Simulation summary

PET-OMat-S (machine-learned potential) gives tetragonal Ag2CoSiTe4 in I-42m, #121 ((001) plane strained biaxially by +2.4%) a mean atomic volume of 30.0 Å3/atom.